Simulation summary

Crystal, Space group, Theory, Result
Zr3Pd6In, P4/mmm, r²SCAN, atomic volume 18 Å3/atom
Mn₄GeP(110), "Pnma, #62", r²SCAN, surface energy per unit area 1.4 J/m2